H_fcc/Ru(0001) at θ_H = 1, surface Ru atom (bonded to H and 12 Ru; 2.1 Å below the adsorbate-free surface's top heavy atom; one of 3 alike) beside intact adsorbed AlH3(NMe3), at a coverage of 0.99/nm²
functional: r²SCAN on r²SCAN+rVV10 geometries
net Bader charge of the ruthenium atom in the ground state: 0.02 e
net Bader charge of the core-ionized ruthenium atom, core-hole charge included: -0.28 e